Calculated properties

We ran BEEF-vdW on Sr2B4SnPbS12 (P-1) (remark: doubtful) and found that its electron band mass is 0.94 m0.
We ran DFT (PBEsol) on HfMgN2(10-10) surface (R-3m) (3.7 Å thick layer) and found that its valence band maximum below the vacuum level is 3.82 eV.
We ran DFT (r2SCAN) on the (010) surface of Ge3Se4 (C2/m) (7.4 Å film) and found that its conduction band minimum below the vacuum level is 4.61 eV.
When Ga4Ni4RuFe3Mn4 (P-43m) is calculated with DFT-LDA, the S-wave velocity of the polycrystalline material is 3.104 km s⁻¹ and the elastic Debye temperature θ_D is 462.2 K.
When o-HfO2(110) surface (Pca21) (3.6 Å thick layer) is calculated with hybrid DFT (HSE06), the mean NN distance is 1.976 angstrom, the film thickness measured between the outermost atomic centers is 2.534 angstrom and the minimum distance between any two atoms is 1.904 angstrom.
When Ga2In2BNP4 (Cm) is calculated with DFT (PBEsol), the cell volume per atom is 18.0 Å³ per atom.
We ran DFT (r2SCAN) on indium at the zinc position in MnZnCa3O6 (R-3c) (1-in-4 replacement) (remark: not the ground state; doubtful: the run may have ended in a false, metastable or unconverged electronic or spin state) and found that its cell spin magnetic moment is 11 Bohr magnetons and its largest local magnetic moment (spin contribution) is 2.478 Bohr magnetons.
We ran DFT (PBEsol) on tin at the arsenic position in Ni2Sr2As2N (C2/m) (1-in-8 replacement) and found that its density of electronic states g(E) within roughly 0.4 eV on either side of the Fermi level is 0.592 states/eV per atom.
We ran DFT-LDA on Cs2KMoBr4Cl2 (I4/mmm) (remark: doubtful: it includes the strain energy of another functional's geometry) and found that its ΔH_f is -1.57 eV atom⁻¹.
When a neutral nitrogen vacancy defect (site 7 of 8) in ordered In0.125Ga0.75Al0.125N (P3m1) (periodic cell with 48 atoms) is calculated with DFT (r2SCAN) (remark: doubtful: the moment doesn't fit the electron count, so bands are partly filled on this k-mesh), the cell spin magnetic moment is 0.520 Bohr magnetons and the largest local magnetic moment (spin contribution) is 0.034 Bohr magnetons.
We ran hybrid DFT (HSE06) on CdBeSSe(11-20) surface (P3m1) (9.5 Å thick layer) and found that its E_surf is -0.05 J/m2.
When Cs substituting for Rb in RbKC2 (Pnma) (1 in 8) is calculated with hybrid DFT (HSE06), the calculated largest spacing between adjacent energy levels near the Fermi level is 4.958 eV and the calculated gap between the highest occupied and lowest unoccupied levels is 4.958 eV.
We ran r²SCAN+SOC on cadmium at the copper position in ZnCu2AgSc4 (R-3m) (1-in-8 replacement) and found that its ΔE_sub is -0.08 eV.
We ran MACE-MPA-0 (machine-learned potential) on Ga2NiRh3 (P-3m1) (remark: without LO-TO splitting) and found that its highest phonon wavenumber at q = 0 (without LO–TO splitting) is 206 cm-1.
When S substituting for Cl in Sr2CN2ClBr (Cm) (1 in 6) is calculated with r²SCAN0, the calculated largest spacing between adjacent energy levels near the Fermi level is 3.084 eV, the calculated gap between the highest occupied and lowest unoccupied levels is 2.990 eV, the cell spin magnetic moment is 1 Bohr magnetons and the largest local magnetic moment (spin contribution) is 0.513 Bohr magnetons.
When half-Heusler RhThSb is calculated with DFT (PBEsol), the calculated band gap E_g is 0.75 eV.
When the (10-10) surface of TaNbN2 (P-62m) (5.9 Å film) is calculated with hybrid DFT (HSE06), the calculated band gap E_g is 0.00 eV.
When Sn2Hg3Rb2S8 (P-1) is calculated with r²SCAN+D3(BJ)-ATM, the ΔH_f is -0.70 eV atom⁻¹.
When Cu2RhNiCa6 (Pm) is calculated with MS-PBEl, the density of electronic states g(E) within roughly 0.4 eV on either side of the Fermi level is 0.477 states/eV per atom.
When a 2D sheet of ordered ReS0.5Se0.5Te (P-1) (layer count 3) is calculated with HSE06+D3(BJ), the calculated band gap E_g is 1.34 eV.
We ran DFT-LDA on TaBa2RbO5(010) surface (Immm) (12.9 Å thick layer) and found that its conduction band minimum below the vacuum level is 2.44 eV.
When Co2Mn5 (C2/c) is calculated with MEAM (force field), the Hill-averaged shear modulus G_H is 43.44 GPa, the VRH Young's modulus is 119.3 GPa, the Poisson's ratio from the Hill-averaged bulk and shear moduli is 0.373, the longitudinal sound speed in the polycrystalline material is 5.218 km s⁻¹, the S-wave velocity of the polycrystalline material is 2.349 km s⁻¹ and the elastic Debye temperature θ_D is 346.2 K.
When cadmium at the gold position (6-fold site) in Au4PdY (R3m) (x_Cd = 25%) is calculated with DFT (r2SCAN), the a is 5.561 angstrom, the lattice parameter c is 13.18 angstrom, the avg. dopant–NN distance (6 neighbors) is 2.762 angstrom and the volume change per atom is 1.713 %.
We ran DFT (PBEsol) on lambda-MnO2(001) surface (6.0 Å thick layer) (remark: not the ground state) and found that its largest local magnetic moment (spin contribution) is 2.552 Bohr magnetons.
We ran DFT (PBEsol) on a (100)-oriented film of Al2NbTa2 (thickness t ≈ 14 Å (ordered-cell indices)) and found that its a is 3.467 angstrom, its lattice parameter b is 6.931 angstrom, its mean NN distance is 2.597 angstrom and its thickness excluding van der Waals radii is 12.66 angstrom.
When a neutral scandium-on-titanium antisite defect in Ti3ScMg2S8 (R-3m) (periodic cell with 28 atoms) is calculated with HSE03, the density of electronic states g(E) within roughly 0.4 eV on either side of the Fermi level is 0.418 states/eV per atom.
We ran r²SCAN+D3(BJ)-ATM on the (110) surface of MgSc5Zn4 (P4/mmm) (9.3 Å film) and found that its density of electronic states g(E) within roughly 0.2 eV on either side of the Fermi level is 1.155 states/eV per atom.
We ran TM on Ni3W(0001) surface (P63/mmc) (8.4 Å thick layer) and found that its density of electronic states g(E) within roughly 0.2 eV on either side of the Fermi level is 0.755 states/eV per atom.
When the (11-20) surface of InTeS2 (R-3m) (7.5 Å film) is calculated with DFT (r2SCAN), the mean NN distance is 2.563 angstrom, the film thickness measured between the outermost atomic centers is 6.074 angstrom and the minimum distance between any two atoms is 2.477 angstrom.
We ran DFT (r2SCAN) on ruthenium at the cobalt position in InPt6Co (Pmmm) (1-in-4 replacement) (remark: doubtful) and found that its ΔE_sub is 0.55 eV.
We ran hybrid DFT (HSE06) on InNi2PdSb(11-20) surface (P3m1) (4.2 Å thick layer) and found that its workfunction is 4.44 eV.
We ran DFT (r2SCAN) on Zn3Au2Ni (P4/mmm) and found that its ΔH_f is -0.21 eV atom⁻¹.